First-principles data

tetragonal TiSrO3, neutral vacancy on the O sublattice (6-fold site), 40 atoms per supercell, pure elements as reference by GGA-PBEsol → formation energy 5.33 eV
Al6PAs5 (space group P3m1, no. 156), neutral vacancy on the As sublattice (site 1 of 5), 36 atoms per supercell, pure elements as reference by PBEsol+D3(BJ) (remark: doubtful: it includes the strain energy of another functional's geometry) → formation energy 3.86 eV
GeCSi10 (space group P1, no. 1), neutral vacancy on the Si sublattice (site 9 of 10), 36 atoms per supercell, pure elements as reference by LDA (remark: doubtful: it includes the strain energy of another functional's geometry) → formation energy 3.29 eV
Mg4SSe3 (space group Pm, no. 6), neutral vacancy on the Mg sublattice (site 4 of 4), 32 atoms per supercell, pure elements as reference by MACE-MPA-0 (machine-learned potential) → formation energy 3.92 eV
open-framework Si (Si24), neutral lattice vacancy (site 2 of 3), 36 atoms per supercell, pure elements as reference by LDA (remark: doubtful: it includes the strain energy of another functional's geometry) → formation energy 4.14 eV
Sc2YN3 (space group C2/m, no. 12), neutral vacancy on the Sc sublattice (site 1 of 3), 24 atoms per supercell, pure elements as reference by WC (remark: doubtful: it includes the strain energy of another functional's geometry) → formation energy 10.49 eV
AlGaIn2O6 (space group P-6m2, no. 187), neutral vacancy on the O sublattice (next to 1 Al), 30 atoms per supercell, pure elements as reference by r²SCAN (remark: doubtful: it includes the strain energy of another functional's geometry) → formation energy 5.14 eV
Al2GaN3 (space group P-3m1, no. 164), neutral vacancy on the N sublattice (next to 3 Al and 3 Ga), 24 atoms per supercell, pure elements as reference by r²SCAN → formation energy 4.74 eV